First-principles data

optB88-vdW gives silver replacing magnesium (AgMg) in trigonal Mg2ScPd2 (P-3m1, trigonal) (1 in every 12 substituted) a DOS near EF (about ±0.4 eV) of 0.539 states/eV per atom.
r2SCAN predicts that Li substituting for Mg in Mg2PdBi (P4/mmm) (1 in 16) has a DOS near EF (about ±0.4 eV) of 0.327 states/eV per atom.
LDA predicts that cadmium replacing nickel (CdNi) (4-fold site) in rhombohedral CuCo3Ni2S8 (R3m, rhombohedral) (1 in every 4 substituted) has a DOS near EF (about ±0.4 eV) of 0.443 states/eV per atom.
r2SCAN gives CoIn5 (I4/mcm) a DOS near EF (about ±0.4 eV) of 0.456 states/eV per atom.
optB88-vdW predicts that selenium replacing nitrogen (SeN) in δ′-dititanium nitride (1 in every 10 substituted) has a DOS near EF (about ±0.4 eV) of 0.581 states/eV per atom.
r2SCAN predicts that tetragonal TiMn2Pt (P4/mmm, tetragonal) has a DOS near EF (about ±0.4 eV) of 0.913 states/eV per atom and a largest local spin magnetic moment μ_spin of 3.778 μB.
mBEEF predicts that silicon replacing carbon (Si_C) (next to 6 V) in rhombohedral Ta2Nb2V3C7 (R-3m, rhombohedral) (14.3% Si doping) has a DOS near EF (about ±0.4 eV) of 0.553 states/eV per atom.
rev-vdW-DF2 predicts that tetragonal V2S (P4/nmm, tetragonal) has a DOS near EF (about ±0.4 eV) of 0.753 states/eV per atom.
optB88-vdW gives a neutral tantalum vacancy (VTa) (next to 3 Se and 3 Te) in trigonal TaWSe2Te2 (P3m1, trigonal) (36-atom host supercell) a DOS near EF (about ±0.4 eV) of 0.344 states/eV per atom.
TASK gives tetragonal Sc2CuAl (P4/mmm, tetragonal) a DOS near EF (about ±0.4 eV) of 0.531 states/eV per atom.
HSE06 predicts that chromium replacing tungsten (CrW) in hexagonal HfWRuC (P-6m2, hexagonal) (1 in every 8 substituted) has a DOS near EF (about ±0.4 eV) of 0.425 states/eV per atom.
SOGGA predicts that Se substituting for Te in Zr6RuTe2 (P31m) (1 in 6) has a DOS near EF (about ±0.4 eV) of 0.807 states/eV per atom.